| crystal | space group | case | functional | remark | result |
|---|---|---|---|---|---|
| Ge7C | P-43m, No. 215 | neutral vacancy on the germanium sublattice (next to 4 Ge), 32-atom cell | GFN1-xTB (tight binding) | - | density of states within about 0.4 eV of the Fermi level 0.337 states/eV per atom |
| hafnium diantimonide | I4/mcm, No. 140 | substitutional titanium impurity at the hafnium site, 1 in 8 | HSE12s | - | density of states within about 0.4 eV of the Fermi level 0.245 states/eV per atom |
| Cu3Au-type MnNi3 | - | substitutional molybdenum impurity at the nickel site, 1 in 24 | DFT (PBEsol) | doubtful | density of states within about 0.4 eV of the Fermi level 1.061 states/eV per atom; spin polarisation near the Fermi level 12.05 %; net spin moment of the cell 34.28 μB; largest spin moment on one atom 3.078 μB |
| ScCu4ZnAl2 | P4/mmm, No. 123 | neutral vacancy on the copper sublattice, 32-atom cell | HSE12s | - | density of states within about 0.4 eV of the Fermi level 0.272 states/eV per atom |
| CsKAg2F6 | I422 | - | WC | - | density of states within about 0.4 eV of the Fermi level 0.263 states/eV per atom |
| hexagonal BaFeO3 | - | - | optB88-vdW+U | - | density of states within about 0.4 eV of the Fermi level 0.202 states/eV per atom; spin polarisation near the Fermi level 95.86 %; largest spin moment on one atom 4.189 μB |
| MgSn4Se5 | C2/m | - | hybrid DFT (HSE06) | - | density of states within about 0.4 eV of the Fermi level 0.039 states/eV per atom |
| Zr2Ti2VC5 | R-3m, No. 166 | substitutional silicon impurity at the carbon site (next to 3 Ti and 3 Zr), 1 in 20 | DFT (PBEsol) | - | density of states within about 0.4 eV of the Fermi level 0.287 states/eV per atom |
| NiPt7Sn8 | P-3m1, No. 164 | - | BEEF-vdW | doubtful | density of states within about 0.4 eV of the Fermi level 0.361 states/eV per atom |
| La2Pd4Ge3As | P4mm, No. 99 | - | optB86b-vdW | - | density of states within about 0.4 eV of the Fermi level 0.523 states/eV per atom |
| MgPd2Ag | P4/mmm, No. 123 | neutral antisite silver on the magnesium sublattice, 32-atom cell | DFT (r2SCAN) | - | density of states within about 0.4 eV of the Fermi level 0.311 states/eV per atom |
| LuAuIn | P31m, No. 157 | substitutional cadmium impurity at the gold site (next to 3 In and 6 Lu), 1 in 9 | hybrid DFT (HSE06) | - | density of states within about 0.4 eV of the Fermi level 0.220 states/eV per atom |
| Hf2TiSe2Te4 | - | neutral vacancy on the hafnium sublattice in a sheet, 27-atom cell | DFT (PBEsol) | - | density of states within about 0.4 eV of the Fermi level 0.359 states/eV per atom |
| Ti3Ta2Al2C3 | R3m, No. 160 | substitutional tin impurity at the aluminum site (next to 6 Al, 3 Ta and 3 Ti), 1 in 8 | r2SCAN+SOC | - | density of states within about 0.4 eV of the Fermi level 0.327 states/eV per atom |
| Ca5SbP2 | Fmmm, No. 69 | substitutional selenium impurity at the phosphorus site, 1 in 8 | SCAN+rVV10 | - | density of states within about 0.4 eV of the Fermi level 0.271 states/eV per atom |
| Sr2CaCu2 | P4/mbm | neutral Ar interstitial, 30-atom cell | r2SCAN+SOC | - | density of states within about 0.4 eV of the Fermi level 0.663 states/eV per atom |
| Sc3InO2 | Pmmn, No. 59 | neutral interstitial scandium, 24-atom cell | HISS+SOC | - | density of states within about 0.4 eV of the Fermi level 0.394 states/eV per atom |
| ordered Hf0.5Ti0.5SSe | P2/m, No. 10 | neutral vacancy on the selenium sublattice, 24-atom cell | DFT-LDA | - | density of states within about 0.4 eV of the Fermi level 0.497 states/eV per atom |
| FeCoNiB3 | Cm | neutral Ni vacancy (site 2 of 2), 36-atom cell | N12 | - | density of states within about 0.4 eV of the Fermi level 0.513 states/eV per atom; spin polarisation near the Fermi level -6.53 %; net spin moment of the cell 4.526 μB; largest spin moment on one atom 1.006 μB |
| Au5Ni4 | I4/mmm | - | DFT (PBEsol) | - | density of states within about 0.4 eV of the Fermi level 1.435 states/eV per atom; spin polarisation near the Fermi level -26.20 %; largest spin moment on one atom 0.244 μB |
| YGaGe | P3m1, No. 156 | neutral vacancy on the yttrium sublattice, 24-atom cell | optB88-vdW | - | density of states within about 0.4 eV of the Fermi level 0.291 states/eV per atom |
| Ni4Au2Cu3 | C2/m, No. 12 | - | DFT (r2SCAN) | - | density of states within about 0.4 eV of the Fermi level 0.947 states/eV per atom; spin polarisation near the Fermi level -50.59 %; largest spin moment on one atom 0.454 μB |
| VPd6Sb | P4/mmm, No. 123 | - | HSEsol | - | density of states within about 0.4 eV of the Fermi level 0.346 states/eV per atom; spin polarisation near the Fermi level 27.03 %; largest spin moment on one atom 1.963 μB |
| tantalum monoboride | Cmcm, No. 63 | substitutional niobium impurity at the tantalum site, 12.5% Nb | r2SCAN+D3(BJ) | - | density of states within about 0.4 eV of the Fermi level 0.199 states/eV per atom |